DFT results

1. the reaction CH2CHCH* → CHCHCH* + H* on Si-terminated tetragonal MoSi2(112): harmonic transition-state theory on r2SCAN+rVV10//rev-vdW-DF2 (remark: the same calculation in rev-vdW-DF2 missed its lab check on barriers) log10 of the forward rate constant in s⁻¹ at 200 °C -1.4, log10 of the forward rate constant in s⁻¹ at 300 °C 1.1, log10 of the forward rate constant in s⁻¹ at 400 °C 3.0, log10 of the site-normalized backward rate constant in s⁻¹ at unit coverages, 300 °C 2.8
2. elementary step cyclo-C6* → open-chain C6* over Mo(321), chain-C6: a chain of bare carbon atoms, ring-C6: a ring of bare carbon atoms: harmonic transition-state theory on r2SCAN+rVV10//rev-vdW-DF2 (remark: the same calculation in rev-vdW-DF2 missed its lab check on barriers) log10 of the forward rate constant in s⁻¹ at 200 °C 8.3, log10 of the forward rate constant in s⁻¹ at 300 °C 9.2, log10 of the forward rate constant in s⁻¹ at 400 °C 9.8, log10 k_b(300 °C) in s⁻¹, backward reaction -6.6
3. surface dissociation step Al(C2H5)3Cl* + * → Al(C2H5)3* + Cl* on Al/Ir-terminated IrAl(110): harmonic transition-state theory on RPBE//rev-vdW-DF2 (remark: a bond is so stretched that an adsorbate may be little more than its pieces) log10 of the forward rate constant in s⁻¹ at 200 °C 10.0, log10 of the forward rate constant in s⁻¹ at 300 °C 10.4, log10 of the forward rate constant in s⁻¹ at 400 °C 10.7, log10 of the site-normalized backward rate constant in s⁻¹ at unit coverages, 300 °C 4.1
4. fragmentation of the Si(CH3)2(OC(CH3)(CHC(CH3)(O))) adsorbate into surface-bound Si(CH3)(OC(CH3)(CHC(CH3)(O))) and CH3 species on the ruthenium (0001) surface: harmonic transition-state theory on rev-vdW-DF2 (remark: this method missed its lab check on barriers) log10 of the forward rate constant in s⁻¹ at 200 °C 10.2, log10 of the forward rate constant in s⁻¹ at 300 °C 10.7, log10 of the forward rate constant in s⁻¹ at 400 °C 11.0, log10 of the site-normalized backward rate constant in s⁻¹ at unit coverages, 300 °C 5.9
5. the reaction Ta((CH3)3CN)(N(CH3)2)3* → Ta(N(CH3)2)3* + (CH3)3CN* on Al-terminated Al3Ta(110): harmonic transition-state theory on RPBE//rev-vdW-DF2 (remark: the reactant is unbound in this method, so this means little) log10 of the forward rate constant in s⁻¹ at 200 °C -3.8, log10 of the forward rate constant in s⁻¹ at 300 °C -0.9, log10 of the forward rate constant in s⁻¹ at 400 °C 1.1
6. Al(CH3)3Br* → Al(CH3)2Br* + CH3* on the Al-terminated γ-TiAl (110) surface: harmonic transition-state theory on rev-vdW-DF2 (remark: this method missed its lab check on barriers) log10 of the forward rate constant in s⁻¹ at 200 °C 5.3, log10 of the forward rate constant in s⁻¹ at 300 °C 6.5, log10 of the forward rate constant in s⁻¹ at 400 °C 7.2, log10 of the site-normalized backward rate constant in s⁻¹ at unit coverages, 300 °C 2.3
7. the reaction MoH2Cp2* → MoH2(cyclo[CCHCHCHCH])(Cp)* + H* on Si-terminated Mo5Si3(110): harmonic transition-state theory on r2SCAN+rVV10//rev-vdW-DF2 (remark: the same calculation in rev-vdW-DF2 missed its lab check on barriers; the saddle has no imaginary mode on a rigid slab) log10 of the forward rate constant in s⁻¹ at 200 °C 5.1, log10 of the forward rate constant in s⁻¹ at 300 °C 6.4, log10 of the forward rate constant in s⁻¹ at 400 °C 7.3, log10 of the site-normalized backward rate constant in s⁻¹ at unit coverages, 300 °C -2.2, log10 of the reaction probability per incident gas molecule at 300 °C 0.0
8. the reaction SiI3N(CH3)2* → N(CH3)2* + SiI3* on Si-terminated TiSi(210) (axes b < c < a): harmonic transition-state theory on r2SCAN+rVV10//rev-vdW-DF2 (remark: the same calculation in rev-vdW-DF2 missed its lab check on barriers; only an estimate, as no saddle converged; further bonds break past the saddle) log10 of the forward rate constant in s⁻¹ at 200 °C 3.4, log10 of the forward rate constant in s⁻¹ at 300 °C 5.0, log10 of the forward rate constant in s⁻¹ at 400 °C 6.1, log10 of the reaction probability per incident gas molecule at 300 °C -2.2
9. the reaction WBr* + H* → W* + HBr* on W(110): harmonic transition-state theory on optB88-vdW//rev-vdW-DF2 (remark: the same calculation in rev-vdW-DF2 missed its lab check on barriers; a lower minimum lies just before the saddle) base-10 logarithm of the per-site forward rate constant in s⁻¹ at 200 °C and unit coverages -13.6, base-10 logarithm of the per-site forward rate constant in s⁻¹ at 300 °C and unit coverages -8.9, base-10 logarithm of the per-site forward rate constant in s⁻¹ at 400 °C and unit coverages -5.5
10. SiF4(ads) → SiF3(ads) + F(ads) on Si-terminated RhSi(011) (MnP type, axes b < a < c): harmonic transition-state theory on r2SCAN+rVV10//rev-vdW-DF2 (remark: the same calculation in rev-vdW-DF2 missed its lab check on barriers) log10 of the forward rate constant in s⁻¹ at 200 °C 4.8, log10 of the forward rate constant in s⁻¹ at 300 °C 6.0, log10 of the forward rate constant in s⁻¹ at 400 °C 6.9, log10 of the site-normalized backward rate constant in s⁻¹ at unit coverages, 300 °C -3.0, log10 of the reaction probability per incident gas molecule at 300 °C -6.4
11. the reaction CH3N(CH3)CHO* → CH3N(CH)CH3* + O* on Cu(111): harmonic transition-state theory on rev-vdW-DF2 (remark: this method missed its lab check on barriers) log10 of the forward rate constant in s⁻¹ at 200 °C -5.9, log10 of the forward rate constant in s⁻¹ at 300 °C -2.7, log10 of the forward rate constant in s⁻¹ at 400 °C -0.5, log10 of the site-normalized backward rate constant in s⁻¹ at unit coverages, 300 °C 9.0, log10 of the reaction probability per incident gas molecule at 300 °C -14.2
12. the reaction SiH2Cl2* → SiHCl2* + H* on Si-terminated C54-TiSi2(111) precovered with 3.7 N(CH3)2 per nm², 1.36 nm² cell: harmonic transition-state theory on r2SCAN+rVV10//rev-vdW-DF2 (remark: the same calculation in rev-vdW-DF2 missed its lab check on clean surfaces' barriers; an adsorbed state may be short-lived; it may split as it lands; the layer rearranges into a higher form than its reference, and a lower one may exist) log10 of the forward rate constant in s⁻¹ at 200 °C 7.7, log10 of the forward rate constant in s⁻¹ at 300 °C 8.4, log10 of the forward rate constant in s⁻¹ at 400 °C 8.9
13. dissociation of adsorbed Nb(CH3)3 into adsorbed Nb(CH3)2 and CH3 on the Si-terminated NbSi2(10-12) surface: harmonic transition-state theory on optB88-vdW//rev-vdW-DF2 (remark: the same calculation in rev-vdW-DF2 missed its lab check on barriers; the surface itself rearranges; an earlier saddle may be higher; only an estimate, as no saddle converged) log10 of the forward rate constant in s⁻¹ at 200 °C 10.7, log10 of the forward rate constant in s⁻¹ at 300 °C 11.2, log10 of the forward rate constant in s⁻¹ at 400 °C 11.5
14. SiBrCl2(ads) → SiBrCl(ads) + Cl(ads) on Si-terminated tetragonal WSi2(112): harmonic transition-state theory on rev-vdW-DF2 (remark: this method missed its lab check on barriers) log10 of the forward rate constant in s⁻¹ at 200 °C 10.7, log10 of the forward rate constant in s⁻¹ at 300 °C 11.0, log10 of the forward rate constant in s⁻¹ at 400 °C 11.2, log10 of the site-normalized backward rate constant in s⁻¹ at unit coverages, 300 °C 7.1
15. Al(CH2CHCH2)(C2H5)2* fragmentation step giving Al(C2H5)2* + CH2CHCH2* on a CoAl(110) slab with an Al/Co mixed termination: harmonic transition-state theory on RPBE//rev-vdW-DF2 (remark: a bond is so stretched that an adsorbate may be little more than its pieces; the saddle has no imaginary mode on a rigid slab) log10 of the forward rate constant in s⁻¹ at 200 °C 11.6, log10 of the forward rate constant in s⁻¹ at 300 °C 11.8, log10 of the forward rate constant in s⁻¹ at 400 °C 12.0
16. the reaction CHNH2* → CHNH* + H* on Al/Rh-terminated RhAl(110): harmonic transition-state theory on r2SCAN+rVV10//rev-vdW-DF2 (remark: the same calculation in rev-vdW-DF2 missed its lab check on barriers) log10 of the forward rate constant in s⁻¹ at 200 °C 6.0, log10 of the forward rate constant in s⁻¹ at 300 °C 7.3, log10 of the forward rate constant in s⁻¹ at 400 °C 8.1, log10 of the site-normalized backward rate constant in s⁻¹ at unit coverages, 300 °C 2.3
17. reaction Me-amd* → CH3NC(CH2)NCH3* + H* on Si-terminated CoSi2(111), Me-amd: N,N'-dimethylacetamidinate: harmonic transition-state theory on optB88-vdW//rev-vdW-DF2 (remark: the same calculation in rev-vdW-DF2 missed its lab check on barriers) log10 of the forward rate constant in s⁻¹ at 200 °C 3.8, log10 of the forward rate constant in s⁻¹ at 300 °C 5.3, log10 of the forward rate constant in s⁻¹ at 400 °C 6.3, log10 of the site-normalized backward rate constant in s⁻¹ at unit coverages, 300 °C 7.2
18. reaction O2* → 2 O* on Al-terminated RuAl(100) precovered with 16.7 O per nm², periodic surface cell of 1.07 square nanometres: harmonic transition-state theory on r2SCAN+rVV10//rev-vdW-DF2 (remark: the same calculation in rev-vdW-DF2 missed its lab check on clean surfaces' barriers; the surface itself rearranges; the layer rearranges into a lower form than its reference; it may split as it lands; the layer has a lower arrangement that the search missed; the barrier may be too high, as the path starts above the reactants' lowest state; counts from the reactant's rearranged layer; the top may be too high, as its layer is in a higher form than the reactant's; no saddle was found on the path) log10 of the forward rate constant in s⁻¹ at 200 °C 9.3, log10 of the forward rate constant in s⁻¹ at 300 °C 10.1, log10 of the forward rate constant in s⁻¹ at 400 °C 10.6
19. reaction Sc(CH3)Cp2* + H* → ScCp2* + CH4* on Al/Sc-terminated Al3Sc(111): harmonic transition-state theory on r2SCAN+rVV10//rev-vdW-DF2 (remark: the same calculation in rev-vdW-DF2 missed its lab check on barriers; the barrier may be far too high, as the path may not begin at the reactant's lowest pose) base-10 logarithm of the per-site forward rate constant in s⁻¹ at 200 °C and unit coverages -1.5, base-10 logarithm of the per-site forward rate constant in s⁻¹ at 300 °C and unit coverages 1.3, base-10 logarithm of the per-site forward rate constant in s⁻¹ at 400 °C and unit coverages 3.2, log10 of the site-normalized backward rate constant in s⁻¹ at unit coverages, 300 °C -2.4
20. surface dissociation step CH3C* + * → CH2C* + H* on Si/Ti-terminated Ti5Si3(0001): harmonic transition-state theory on optB88-vdW//rev-vdW-DF2 (remark: the same calculation in rev-vdW-DF2 missed its lab check on barriers; the program warned about an electronic state; the barrier may be too low, as DFT didn't follow the whole path) log10 of the forward rate constant in s⁻¹ at 200 °C 5.6, log10 of the forward rate constant in s⁻¹ at 300 °C 7.0, log10 of the forward rate constant in s⁻¹ at 400 °C 7.9, log10 of the site-normalized backward rate constant in s⁻¹ at unit coverages, 300 °C 0.0
21. reaction chd* → cyclo[CH2CHCHCHCHCH]* + H* on Ir(111) precovered with 11.6 F per nm², 1.03 nm² cell, chd: 1,3-cyclohexadiene: harmonic transition-state theory on RPBE//rev-vdW-DF2 (remark: may be too fast, as any rise to the separated fragments isn't counted) log10 of the forward rate constant in s⁻¹ at 200 °C 8.0, log10 of the forward rate constant in s⁻¹ at 300 °C 8.9, log10 of the forward rate constant in s⁻¹ at 400 °C 9.5
22. the reaction CH3CH2OH* → CH3CH2O* + H* on Co(0001): harmonic transition-state theory on r2SCAN+rVV10//rev-vdW-DF2 (remark: the same calculation in rev-vdW-DF2 missed its lab check on barriers) log10 of the forward rate constant in s⁻¹ at 200 °C 8.4, log10 of the forward rate constant in s⁻¹ at 300 °C 9.2, log10 of the forward rate constant in s⁻¹ at 400 °C 9.7, log10 of the site-normalized backward rate constant in s⁻¹ at unit coverages, 300 °C -0.4, log10 of the reaction probability per incident gas molecule at 300 °C -0.7
23. NH2* → NH* + H* step on the Si-terminated PtSi(011) slab (axes b < a < c): harmonic transition-state theory on RPBE//rev-vdW-DF2 log10 of the forward rate constant in s⁻¹ at 200 °C -6.5, log10 of the forward rate constant in s⁻¹ at 300 °C -3.2, log10 of the forward rate constant in s⁻¹ at 400 °C -0.8
24. surface dissociation step TiH(NH2)F* + * → TiH(NH2)* + F* on N/Ti-terminated TiN(100): harmonic transition-state theory on rev-vdW-DF2 (remark: this method missed its lab check on barriers) log10 of the forward rate constant in s⁻¹ at 200 °C -4.2, log10 of the forward rate constant in s⁻¹ at 300 °C -1.3, log10 of the forward rate constant in s⁻¹ at 400 °C 0.7, log10 of the site-normalized backward rate constant in s⁻¹ at unit coverages, 300 °C 7.5
25. reaction Ni(CH2CCH2)* → Ni* + CH2CCH2* on Ni-terminated δ-Ni2Si(100) (axes b < a < c): harmonic transition-state theory on rev-vdW-DF2 (remark: this method missed its lab check on barriers) log10 of the forward rate constant in s⁻¹ at 200 °C 8.7, log10 of the forward rate constant in s⁻¹ at 300 °C 9.4, log10 of the forward rate constant in s⁻¹ at 400 °C 9.9, log10 of the site-normalized backward rate constant in s⁻¹ at unit coverages, 300 °C 10.5
26. surface dissociation step CNH* + * → CN* + H* on Ni/Si-terminated NiSi(111): harmonic transition-state theory on optB88-vdW//rev-vdW-DF2 (remark: the same calculation in rev-vdW-DF2 missed its lab check on barriers) log10 of the forward rate constant in s⁻¹ at 200 °C 2.3, log10 of the forward rate constant in s⁻¹ at 300 °C 4.2, log10 of the forward rate constant in s⁻¹ at 400 °C 5.5, log10 of the site-normalized backward rate constant in s⁻¹ at unit coverages, 300 °C -0.1
27. reaction Rh(EtCp)(chd)* → Rh(EtCp)* + chd* on Rh(111), chd: 1,3-cyclohexadiene: harmonic transition-state theory on r2SCAN+rVV10//rev-vdW-DF2 (remark: the same calculation in rev-vdW-DF2 missed its lab check on barriers; a much lower path may exist; DFT didn't follow the whole path; the slab's lower magnetic state isn't used) log10 of the forward rate constant in s⁻¹ at 200 °C -9.2, log10 of the forward rate constant in s⁻¹ at 300 °C -5.3, log10 of the forward rate constant in s⁻¹ at 400 °C -2.6, log10 of the site-normalized backward rate constant in s⁻¹ at unit coverages, 300 °C -25.0, log10 of the reaction probability per incident gas molecule at 300 °C -6.2
28. the reaction Mo((CH3)3CNH)(NH2)* + H* → Mo(NH2)* + (CH3)3CNH2* on Mo/N-terminated β-Mo2N(001): harmonic transition-state theory on RPBE//rev-vdW-DF2 (remark: the program warned about an electronic state; only an estimate, as no saddle converged) base-10 logarithm of the per-site forward rate constant in s⁻¹ at 200 °C and unit coverages -5.9, base-10 logarithm of the per-site forward rate constant in s⁻¹ at 300 °C and unit coverages -2.5, base-10 logarithm of the per-site forward rate constant in s⁻¹ at 400 °C and unit coverages -0.1
29. cleavage of adsorbed cyclo[CH(SiCl)CHCHCHCH] into adsorbed cyclopentadienyl and adsorbed SiCl on the Si-terminated Mo3Si(110) surface: harmonic transition-state theory on RPBE//rev-vdW-DF2 (remark: the barrier may be far too high, as the path may not begin at the reactant's lowest pose) log10 of the forward rate constant in s⁻¹ at 200 °C 8.4, log10 of the forward rate constant in s⁻¹ at 300 °C 9.4, log10 of the forward rate constant in s⁻¹ at 400 °C 10.2, log10 of the site-normalized backward rate constant in s⁻¹ at unit coverages, 300 °C 6.1
30. formation of CH2* and an adsorbed nitrogen atom from CH2N* on nitrogen-terminated ε-TaN(10-11): harmonic transition-state theory on rev-vdW-DF2 (remark: this method missed its lab check on barriers) log10 of the forward rate constant in s⁻¹ at 200 °C -3.3, log10 of the forward rate constant in s⁻¹ at 300 °C -0.4, log10 of the forward rate constant in s⁻¹ at 400 °C 1.7, log10 of the site-normalized backward rate constant in s⁻¹ at unit coverages, 300 °C -5.0
31. reaction Si2H6* → SiH3SiH2* + H* on Si-terminated ZrSi2(021) (axes c < a < b): harmonic transition-state theory on r2SCAN+rVV10//rev-vdW-DF2 (remark: the same calculation in rev-vdW-DF2 missed its lab check on barriers; a pose with a barely broken bond is lower) log10 of the forward rate constant in s⁻¹ at 200 °C 12.0, log10 of the forward rate constant in s⁻¹ at 300 °C 12.0, log10 of the forward rate constant in s⁻¹ at 400 °C 12.1
32. AlH3Br(ads) → AlH3(ads) + Br(ads) on Al-terminated Al3Ti(110): harmonic transition-state theory on rev-vdW-DF2 (remark: this method missed its lab check on barriers) log10 of the forward rate constant in s⁻¹ at 200 °C 9.5, log10 of the forward rate constant in s⁻¹ at 300 °C 10.1, log10 of the forward rate constant in s⁻¹ at 400 °C 10.6, log10 of the site-normalized backward rate constant in s⁻¹ at unit coverages, 300 °C 10.8